Calculated properties

amorphous Al$_{2}$O$_{3}$ on an amorphous InGaZnO$_{4}$ substrate, Zn atom (bonded to 4 O at 1.87 to 2.16 Å; 2.3 Å from the defect's centre; 0.8 Å into the amorphous InGaZnO4 from the interface) at an O vacancy (charge +2; 0.2 Å into the amorphous InGaZnO4 from the interface) in a stack by PBEsol ΔSCF on HSE06 geometries (remark: atoms' shifts narrowly missed their lab check; one small model of the interface; includes a wider rearrangement of the stack) => core-level Zn 2p binding-energy shift (relative to the mean line inside the amorphous InGaZnO4 without the defect) 0.51 eV, initial-state part of the Zn 2p shift (relative to the mean line inside the amorphous InGaZnO4 without the defect) 0.43 eV, final-state (screening) part of the Zn 2p shift (relative to the mean line inside the amorphous InGaZnO4 without the defect) 0.08 eV
amorphous SiO$_{2}$ on an amorphous InGaZnO$_{4}$ substrate, Zn atom (bonded to 3 O at 1.86 to 2.25 Å, 1 Zn at 2.59 Å and 1 Ga at 2.79 Å; 1.7 Å from the defect's centre; 0.8 Å into the amorphous InGaZnO4 from the interface) at an O vacancy (charge 0; 2.2 Å into the amorphous InGaZnO4 from the interface) in a stack by PBEsol ΔSCF on HSE06 geometries (remark: atoms' shifts narrowly missed their lab check; one small model of the interface) => core-level Zn 2p binding-energy shift (relative to the mean line inside the amorphous InGaZnO4 without the defect) 0.26 eV, initial-state part of the Zn 2p shift (relative to the mean line inside the amorphous InGaZnO4 without the defect) 0.76 eV, final-state (screening) part of the Zn 2p shift (relative to the mean line inside the amorphous InGaZnO4 without the defect) -0.50 eV
a-GaZnO (Ga:Zn = 1:2), Zn atom (neighbours O at 1.95, 2.00, 2.05, 2.13 and 2.26 Å; nearest metal Zn at 2.95 Å), defect-free, quenched sample 4 by HSE06 ΔSCF on r2SCAN geometries (remark: not checked against measurements; a learned potential made the glass) => core-level Zn 2p binding-energy shift (relative to its element's mean in the defect-free film) -0.15 eV
amorphous oxide with a metal composition of In:Ga:Zn = 1:1:2, Zn atom (neighbours O at 1.94, 1.98 and 2.08 Å; H at 1.66 Å; nearest metal Zn at 2.68 Å; 1.66 Å from the defect) at an O vacancy holding one H (charge +1; as H on metal; the missing O was bonded to 1 In and 2 Zn; nearest metals Zn at 1.9 Å, Zn at 1.9 Å, In at 2.8 Å, Ga at 3.2 Å and Ga at 3.4 Å) by r2SCAN ΔSCF (remark: not checked against measurements; a learned potential made the glass; without the cell's charged background, about 0.2 eV higher per unit of positive charge) => core-level Zn 2p binding-energy shift (relative to its element's mean in the defect-free film) 0.56 eV
non-crystalline InGaZnO$_{4}$ formed by cooling at 3 kelvin per picosecond, Zn atom (with a share of the trapped electrons; neighbours O at 1.96, 2.21 and 2.31 Å; nearest metal Zn at 2.53 Å; 1.57 Å from the defect) at an O vacancy with one H 3.4 Å away (charge -1; as H on metal; the missing O was bonded to 2 Ga and 2 Zn; the metals nearest to the vacant site are Zn at 1.3 Å, Zn at 1.6 Å, Ga at 2.3 Å, In at 2.8 Å and Ga at 3.2 Å) by LAK ΔSCF on r2SCAN geometries (remark: not checked against measurements; a learned potential made the glass; it may ionize in a larger cell; metals trap two of the electrons, and in HSE06 such forms are almost never as stable as charge +1; without the cell's charged background, about 0.2 eV higher per unit of positive charge) => core-level Zn 2p binding-energy shift (relative to its element's mean in the defect-free film) -0.23 eV
a-InZnO (In:Zn = 1:3), Zn atom (with a share of the trapped electrons; neighbours O at 1.92, 1.95 and 2.33 Å; nearest metal In at 2.51 Å; 2.68 Å from the defect) at interstitial H (charge -1; as a hydroxyl; nearest metals Zn at 2.5 Å, Zn at 2.6 Å, Zn at 2.7 Å, Zn at 2.7 Å and In at 2.9 Å) by r2SCAN ΔSCF (remark: not checked against measurements; a learned potential made the glass; it may ionize in a larger cell; metals trap two of the electrons, and in HSE06 such forms are almost never as stable as charge +1; includes a lasting rearrangement of the glass; without the cell's charged background, about 0.2 eV higher per unit of positive charge) => core-level Zn 2p binding-energy shift (relative to its element's mean in the defect-free film) 0.23 eV
amorphous oxide with a metal composition of In:Ga:Zn = 1:2:1, Zn atom (neighbours O at 1.98, 2.01, 2.06, 2.08 and 2.16 Å; nearest metal Zn at 2.99 Å), defect-free, quenched sample 5 by LAK ΔSCF on r2SCAN geometries (remark: not checked against measurements; a learned potential made the glass) => core-level Zn 2p binding-energy shift (relative to its element's mean in the defect-free film) -0.45 eV
amorphous oxide with a metal composition of In:Ga:Zn = 1:1:4, Zn atom (neighbours O at 1.95, 1.96 and 2.00 Å; H at 1.58 Å; nearest metal Zn at 2.81 Å; 1.58 Å from the defect) at an O vacancy with one H 4.2 Å away (charge -1; as H on metal; the missing O was bonded to 4 Zn; the metals nearest to the vacant site are Zn at 1.5 Å, Zn at 1.7 Å, In at 2.1 Å, Zn at 2.7 Å and Zn at 3.3 Å) by HSE06 ΔSCF on r2SCAN geometries (remark: not checked against measurements; a learned potential made the glass; it may ionize in a larger cell; metals trap two of the electrons, and in HSE06 such forms are almost never as stable as charge +1; without the cell's charged background, about 0.2 eV higher per unit of positive charge) => core-level Zn 2p binding-energy shift (relative to its element's mean in the defect-free film) -0.14 eV
amorphous oxide with a metal composition of In:Ga:Zn = 2:3:1, Zn atom (with a share of the trapped electrons; neighbours O at 2.00, 2.01 and 2.13 Å; nearest metal Ga at 2.45 Å; 1.63 Å from the defect) at an O vacancy (charge 0; the missing O was bonded to 2 In, 1 Ga and 1 Zn; nearest metals Zn at 1.6 Å, Ga at 1.7 Å, In at 2.4 Å, In at 2.6 Å and In at 3.5 Å) by r2SCAN ΔSCF (remark: not checked against measurements; a learned potential made the glass) => core-level Zn 2p binding-energy shift (relative to its element's mean in the defect-free film) 0.20 eV
a-GaZnO (Ga:Zn = 1:5), Zn atom (with a share of the trapped electrons; neighbours O at 2.02, 2.02 and 2.07 Å; nearest metal Ga at 2.44 Å; 1.59 Å from the defect) at an O vacancy (charge 0; the missing O was bonded to 1 Ga and 3 Zn; nearest metals Ga at 1.5 Å, Zn at 1.6 Å, Zn at 2.7 Å, Zn at 2.8 Å and Zn at 3.1 Å) by HSE06 ΔSCF on r2SCAN geometries (remark: not checked against measurements; a learned potential made the glass) => core-level Zn 2p binding-energy shift (relative to its element's mean in the defect-free film) -0.52 eV
a-InZnO (In:Zn = 2:1), Zn atom (neighbours O at 1.96, 2.07, 2.14 and 2.16 Å; H at 1.82 Å; nearest metal Zn at 2.96 Å; 1.82 Å from the defect) at two interstitial H from a split H2 (charge 0; as one H on metal and a hydroxyl; the metals nearest to either H are Zn at 1.8 Å, In at 2.0 Å, Zn at 2.5 Å, In at 2.6 Å and In at 2.6 Å) by LAK ΔSCF on r2SCAN geometries (remark: not checked against measurements; a learned potential made the glass) => core-level Zn 2p binding-energy shift (relative to its element's mean in the defect-free film) 0.14 eV
β-Ga$_{2}$O$_{3}$ (C2/m), Zn$_{Ga}$-Hf$_{Ga}$ pair, charge 0, on the Ga site with 6 O at 1.94 to 2.07 Å, atom: Zn with 6 O at 1.99 to 2.29 Å, part of the defect by PBEsol ΔSCF on r2SCAN geometries (remark: such values missed their lab check, which had only other elements) => core-level Zn 2p binding-energy shift (relative to Zn on Ga's site at charge -1) 0.56 eV
a-GaZnO (Ga:Zn = 1:1), Zn atom (with a share of the trapped electrons; neighbours O at 1.98, 1.98 and 2.28 Å; nearest metal Ga at 2.38 Å; 2.39 Å from the defect) at interstitial H (charge -1; as a hydroxyl; nearest metals Ga at 2.3 Å, Zn at 2.4 Å, Zn at 2.6 Å, Zn at 2.7 Å and Zn at 2.9 Å) by HSE06 ΔSCF on r2SCAN geometries (remark: not checked against measurements; a learned potential made the glass; metals trap two of the electrons; without the cell's charged background, about 0.2 eV higher per unit of positive charge) => core-level Zn 2p binding-energy shift (relative to its element's mean in the defect-free film) -0.23 eV
amorphous oxide with a metal composition of In:Ga:Zn = 2:1:3, Zn atom (neighbours O at 2.01, 2.01, 2.04, 2.11 and 2.16 Å; nearest metal Zn at 2.92 Å; 2.62 Å from the defect) at interstitial H (charge +1; as a hydroxyl; nearest metals Zn at 2.3 Å, Zn at 2.5 Å, Zn at 2.5 Å, Zn at 2.6 Å and Ga at 2.8 Å) by LAK ΔSCF on r2SCAN geometries (remark: not checked against measurements; a learned potential made the glass; without the cell's charged background, about 0.2 eV higher per unit of positive charge) => core-level Zn 2p binding-energy shift (relative to its element's mean in the defect-free film) -0.01 eV
amorphous In-Ga-Zn oxide (In:Ga:Zn = 3:1:1), Zn atom (with a share of the trapped electrons; neighbours O at 1.89, 1.98 and 2.27 Å; nearest metal Ga at 2.33 Å; 1.76 Å from the defect) at an O vacancy with one H 3.9 Å away (charge -1; as H on metal; the missing O was bonded to 2 In and 1 Zn; the metals nearest to the vacant site are Ga at 1.1 Å, Zn at 1.8 Å, Zn at 2.0 Å, In at 3.3 Å and Zn at 3.4 Å) by r2SCAN ΔSCF (remark: not checked against measurements; a learned potential made the glass; it may ionize in a larger cell; metals trap two of the electrons, and in HSE06 such forms are almost never as stable as charge +1; without the cell's charged background, about 0.2 eV higher per unit of positive charge) => core-level Zn 2p binding-energy shift (relative to its element's mean in the defect-free film) -0.07 eV
amorphous oxide with a metal composition of In:Ga:Zn = 2:1:1, nearest metal to an H on metal at an O vacancy holding two H (charge 0) by HSE06 ΔSCF on r2SCAN geometries (remark: not checked against measurements; a learned potential made the glass) => core-level Zn 2p binding-energy shift (relative to its element's mean in the defect-free film, mean over 4 sites where that is Zn) 0.37 eV, core-level Zn 2p binding-energy shift (relative to its element's mean in the defect-free film, lowest of 4 sites where that is Zn) 0.17 eV, core-level Zn 2p binding-energy shift (relative to its element's mean in the defect-free film, highest of 4 sites where that is Zn) 0.55 eV, scatter (1σ) of the core-level Zn 2p binding-energy shift (over 4 sites where that is Zn) 0.15 eV
amorphous oxide with a metal composition of In:Ga:Zn = 1:4:1, Zn atom (neighbours O at 1.88, 1.89, 2.06 and 2.49 Å; nearest metal Ga at 2.92 Å; 2.95 Å from the defect) at interstitial H (charge +1; as a hydroxyl; nearest metals Ga at 2.3 Å, Ga at 2.6 Å, In at 2.7 Å, Zn at 3.0 Å and Ga at 3.2 Å) by r2SCAN ΔSCF (remark: not checked against measurements; a learned potential made the glass; without the cell's charged background, about 0.2 eV higher per unit of positive charge) => core-level Zn 2p binding-energy shift (relative to its element's mean in the defect-free film) 0.96 eV
amorphous Ga-Zn oxide (Ga:Zn = 2:1), Zn atom (with a share of the trapped electrons; neighbours O at 1.94, 1.96 and 2.25 Å; nearest metal Zn at 2.42 Å; 1.64 Å from the defect) at an O vacancy (charge 0; the missing O was bonded to 2 Ga and 2 Zn; nearest metals Zn at 1.6 Å, Zn at 1.6 Å, Ga at 1.9 Å, Ga at 2.5 Å and Ga at 3.5 Å) by LAK ΔSCF on r2SCAN geometries (remark: not checked against measurements; a learned potential made the glass) => core-level Zn 2p binding-energy shift (relative to its element's mean in the defect-free film) 0.30 eV
amorphous In-Ga-Zn oxide (In:Ga:Zn = 4:1:1), Zn atom (neighbours O at 1.91, 1.91 and 2.06 Å; H at 1.64 Å; nearest metal Ga at 3.01 Å; 1.64 Å from the defect) at an O vacancy with one H 2.6 Å away (charge -1; as H on metal; the missing O was bonded to 3 In and 1 Zn; the metals nearest to the vacant site are Ga at 1.7 Å, In at 1.7 Å, In at 2.5 Å, In at 2.9 Å and Zn at 3.2 Å) by r2SCAN ΔSCF (remark: not checked against measurements; a learned potential made the glass; metals trap two of the electrons, and in HSE06 such forms are almost never as stable as charge +1; without the cell's charged background, about 0.2 eV higher per unit of positive charge) => core-level Zn 2p binding-energy shift (relative to its element's mean in the defect-free film) -0.33 eV
amorphous In-Zn oxide (In:Zn = 1:1), Zn atom (neighbours O at 1.92, 1.96 and 1.97 Å; H at 1.73 Å; nearest metal Zn at 2.86 Å; 1.73 Å from the defect) at interstitial H (charge -1; as H on metal; nearest metals Zn at 1.7 Å, In at 1.9 Å, Zn at 2.9 Å, Zn at 3.3 Å and Zn at 3.4 Å) by r2SCAN ΔSCF (remark: not checked against measurements; a learned potential made the glass; usually not the lowest form at this charge; includes a lasting rearrangement of the glass; without the cell's charged background, about 0.2 eV higher per unit of positive charge) => core-level Zn 2p binding-energy shift (relative to its element's mean in the defect-free film) 0.18 eV
amorphous oxide with a metal composition of In:Ga:Zn = 1:3:2, Zn atom (neighbours O at 1.95, 1.97 and 2.01 Å; H at 1.72 Å; nearest metal Zn at 2.89 Å; 1.7 Å from the defect) at an O vacancy holding two H (charge 0; as two H on metals; the missing O was bonded to 1 Ga and 3 Zn; nearest metals Zn at 1.7 Å, Zn at 2.0 Å, Ga at 2.3 Å, Zn at 2.9 Å and Ga at 3.2 Å) by LAK ΔSCF on r2SCAN geometries (remark: not checked against measurements; a learned potential made the glass) => core-level Zn 2p binding-energy shift (relative to its element's mean in the defect-free film) 0.18 eV
amorphous oxide with a metal composition of In:Ga:Zn = 5:1:3, metal with a share of the trapped electrons at interstitial H (charge -1; with two electrons trapped on metals) by LAK ΔSCF on r2SCAN geometries (remark: not checked against measurements; a learned potential made the glass; without the cell's charged background, about 0.2 eV higher per unit of positive charge; most sites may ionize in a larger cell; most sites include a lasting rearrangement of the glass; most sites are probably less stable than at charge +1) => core-level Zn 2p binding-energy shift (relative to its element's mean in the defect-free film, mean over 7 sites where that is Zn) -0.09 eV, core-level Zn 2p binding-energy shift (relative to its element's mean in the defect-free film, lowest of 7 sites where that is Zn) -0.18 eV, core-level Zn 2p binding-energy shift (relative to its element's mean in the defect-free film, highest of 7 sites where that is Zn) 0.08 eV
amorphous oxide with a metal composition of In:Ga:Zn = 5:1:6, Zn atom (neighbours O at 1.91, 1.96, 1.98, 2.10 and 2.27 Å; nearest metal Zn at 2.83 Å; 2.67 Å from the defect) at interstitial H (charge +1; as a hydroxyl; nearest metals In at 2.6 Å, In at 2.6 Å, Zn at 2.7 Å, Zn at 2.7 Å and In at 3.0 Å) by r2SCAN ΔSCF (remark: not checked against measurements; a learned potential made the glass; without the cell's charged background, about 0.2 eV higher per unit of positive charge) => core-level Zn 2p binding-energy shift (relative to its element's mean in the defect-free film) -0.46 eV
amorphous oxide with a metal composition of In:Ga:Zn = 1:3:6, Zn atom (neighbours O at 1.86 and 1.86 Å; H at 1.58 Å; nearest metal Zn at 2.99 Å; 1.58 Å from the defect) at an O vacancy holding one H (charge +1; as H on metal; the missing O was bonded to 1 Ga and 3 Zn; nearest metals Zn at 1.7 Å, Zn at 2.1 Å, Ga at 2.7 Å, Zn at 2.7 Å and Ga at 3.5 Å) by HSE06 ΔSCF on r2SCAN geometries (remark: not checked against measurements; a learned potential made the glass; without the cell's charged background, about 0.2 eV higher per unit of positive charge) => core-level Zn 2p binding-energy shift (relative to its element's mean in the defect-free film) 0.69 eV
amorphous Al$_{2}$O$_{3}$ on an amorphous In$_{3}$GaZn$_{2}$O$_{8}$ substrate, Zn atom (bonded to 4 O at 1.95 to 2.07 Å; 1.3 Å from the defect's centre; 0.7 Å into the amorphous In3GaZn2O8 from the interface) at an In vacancy with added 2 H (charge +1; 1.5 Å into the amorphous In3GaZn2O8 from the interface) in a stack by r2SCAN ΔSCF on HSE06 geometries (remark: atoms' shifts narrowly missed their lab check; one small model of the interface; includes a wider rearrangement of the stack) => core-level Zn 2p binding-energy shift (relative to the mean line inside the amorphous In3GaZn2O8 without the defect) 0.99 eV
amorphous In-Ga-Zn oxide (In:Ga:Zn = 3:2:1), Zn atom (with a share of the trapped electrons; neighbours O at 2.01, 2.09 and 2.11 Å; nearest metal Ga at 2.65 Å; 1.59 Å from the defect) at an O vacancy (charge 0; the missing O was bonded to 1 In, 1 Ga and 1 Zn; nearest metals Zn at 1.6 Å, Ga at 1.6 Å, In at 2.2 Å, Ga at 3.2 Å and Ga at 3.7 Å) by HSE06 ΔSCF on r2SCAN geometries (remark: not checked against measurements; a learned potential made the glass) => core-level Zn 2p binding-energy shift (relative to its element's mean in the defect-free film) 0.08 eV
a-GaZnO (Ga:Zn = 5:1), Zn atom (neighbours O at 1.90, 1.95 and 1.98 Å; nearest metal Ga at 3.02 Å; 2.55 Å from the defect) at interstitial H (charge +1; as a hydroxyl; nearest metals Ga at 2.3 Å, Ga at 2.5 Å, Zn at 2.6 Å, Ga at 2.6 Å and Zn at 3.1 Å) by r2SCAN ΔSCF (remark: not checked against measurements; a learned potential made the glass; without the cell's charged background, about 0.2 eV higher per unit of positive charge) => core-level Zn 2p binding-energy shift (relative to its element's mean in the defect-free film) 0.67 eV
a-InZnO (In:Zn = 5:1), Zn atom (neighbours O at 2.01, 2.04, 2.07, 2.15 and 2.27 Å; nearest metal Zn at 2.68 Å), defect-free, quenched sample 3 by r2SCAN ΔSCF (remark: not checked against measurements; a learned potential made the glass) => core-level Zn 2p binding-energy shift (relative to its element's mean in the defect-free film) 0.16 eV
zinc-blende ZnS (F$\bar{4}$3m), S$_{Zn}$ center, charge 0, atom: Zn with 4 S at 2.25 to 2.37 Å, 4.5 Å from the defect by r2SCAN ΔSCF (remark: such values missed their lab check, which had only other elements) => core-level Zn 2p binding-energy shift (relative to the perfect crystal) -0.31 eV, initial-state part of the Zn 2p shift (relative to the perfect crystal) -0.30 eV, final-state (screening) part of the Zn 2p shift (relative to the perfect crystal) -0.01 eV
amorphous HfO2 on amorphous InGaZn4O7, Zn atom (bonded to 3 O at 1.99 to 2.06 Å and 1 N at 2.00 Å; bonded to the added N; 7.0 Å into the amorphous InGaZn4O7 from the interface) at N on O's site with added H (charge 0; 6.8 Å into the amorphous InGaZn4O7 from the interface) in a stack by r2SCAN ΔSCF on HSE06 geometries (remark: atoms' shifts narrowly missed their lab check; one small model of the interface) => core-level Zn 2p binding-energy shift (relative to the same atom without the defect) -0.04 eV
amorphous oxide with a metal composition of In:Ga:Zn = 10:1:1, Zn atom (neighbours O at 1.91, 1.98, 2.00 and 2.10 Å; nearest metal In at 3.00 Å), defect-free, quenched sample 7 by LAK ΔSCF on r2SCAN geometries (remark: not checked against measurements; a learned potential made the glass) => core-level Zn 2p binding-energy shift (relative to its element's mean in the defect-free film) 0.05 eV
amorphous HfO$_{2}$ on an amorphous In$_{3}$GaZn$_{2}$O$_{8}$ substrate, Zn atom (bonded to 4 O at 1.89 to 1.99 Å; 2.2 Å from the defect's centre; 5.0 Å into the amorphous In3GaZn2O8 from the interface) at interstitial H (charge +1; 3.2 Å into the amorphous In3GaZn2O8 from the interface) in a stack by r2SCAN ΔSCF on HSE06 geometries (remark: atoms' shifts narrowly missed their lab check; one small model of the interface) => core-level Zn 2p binding-energy shift (relative to the same atom without the defect) 0.51 eV